DFT results

We ran r²SCAN on NiIrPt6 (I4/mmm) and found that its interband contribution to ε2 at 3 eV is 12 and its interband contribution to ε2 at 5 eV is 4.8.